| crystal | symmetry | case | functional | remark | result |
|---|---|---|---|---|---|
| inward hopping of F atoms at the Ti5Si3(0001) surface with Si/Ti termination | - | the most weakly bound atom of an adsorbed layer of 4.2 F atoms/nm² (2 per cell), with the others left on the surface, from its most stable site up to 2.15 Å deep to that 2.15 to 4.3 Å deep | RPBE on rescaled rev-vdW-DF2 geometries | not checked against measurements; run without spin, though it may be magnetic | overall classical barrier height (ZPE excluded) 1.40 eV |
| gas-phase ligand exchange Ir(hfac)(CO)2 + SiH2Cl2 → IrCl(CO)2 + SiH2ClOC(CF3)(CHC(CF3)(O)) | - | hfac: hexafluoroacetylacetonate | ωB97M-V//ωB97X-D3(BJ) | - | Eckart tunneling correction factor for the highest transition state at 100 °C 1; Eckart tunneling correction factor for the highest transition state at 200 °C 1; Eckart tunneling correction factor for the highest transition state at 300 °C 1; Eckart tunneling correction factor for the highest transition state at 400 °C 1 |
| a free-standing (001) film of 6 cation layers cut from polar orthorhombic (Pca21) Hf0.5Zr0.5O2 | - | polar axis c, Hf and Zr in alternate planes, with 1 × (O replaced by 2 Cl) on each face per 26 Å² cell, faces named by its polarization as cut | HSE06 on r2SCAN+rVV10 geometries | not checked against measurements; the film left that phase as it relaxed, and what it became depends on the search | vacuum level (VL) offset of the +P face with respect to the −P face -0.21 eV |
| RhAl | Pm-3m, no. 221 | Y impurity, rich limits set by the pure elements or spontaneous vacancies, ignoring other compounds | PBEsol on r2SCAN geometries | the same calculation in r2SCAN missed its lab check; may not be converged with the cell's size; this route is in doubt | equilibrium activation energy Q for diffusion via Rh vacancies in the Rh-rich limit, measured from its lowest-energy site 9.79 eV; equilibrium activation energy Q for diffusion via Rh vacancies in the Al-rich limit, measured from its lowest-energy site 3.99 eV |
| diamond-cubic Ge | Fd-3m, no. 227 | N-C pair (N_Ge–C_Ge), net spin 1 μB at charge -2 and 0 μB at charge -3 | HSE | it has rearranged away from the named sites; one charge is never the lowest (negative U); depends on the cell's size | (-3/-2) level relative to the valence band maximum 0.62 eV; (-3/-2) level's depth below the conduction band minimum 0.17 eV |
| oxidation of the Si–H bond in the silicon cluster model SiH(SiH3)2–H by aqueous H2O2 | - | 6 further explicit waters, etchant at 1 mol/L, multistep oxidation | LC-ωPBE-D3(BJ)/SMD//B3LYP-D4 | this method missed its lab check | overall free-energy barrier ΔG‡ (25 °C, largest climb from the reactants or any earlier minimum) 168.7 kJ mol⁻¹; decadic logarithm of the Eyring–Polanyi rate per bond in s⁻¹ at 25 °C with etchant at 1 mol dm⁻³ -16.8 |
| bilayer of a-HfO2 on top of a-InGa3Zn2O8 | - | added F atom (bonded to 2 Ga at 1.93 to 1.99 Å with an angle of 102°; 2.2 Å into the amorphous InGa3Zn2O8 from the interface) at an O vacancy with added 2 F (charge 0; 2.4 Å into the amorphous InGa3Zn2O8 from the interface) in a stack | HSE | one small model of the interface | F IAO charge (ground state) -0.47 e |
| solid Ti(C15H39N4Si3)(NHtBu) (C15H39N4Si3 has SMILES C[Si](C)(C)[N-]CCN(CC[N-][Si](C)(C)C)CC[N-][Si](C)(C)C) | - | molecular crystal, space group Cc, 2 formula units per primitive cell, hypothetical packing copied from the Zr analogue, an ordered model of a disordered crystal | rev-vdW-DF2 | this method missed its lab check on differences between like compounds; this functional's sublimation energies depend on the pseudopotentials | ΔE_sub (static, no vibrations) 138.9 kJ mol⁻¹; ΔH_subl at T = 298 K 136.3 kJ mol⁻¹; E(unrelaxed isolated molecule) − E(crystal per molecule) 144.6 kJ mol⁻¹; energy change on relaxing an isolated molecule from its crystal geometry -5.6 kJ mol⁻¹ |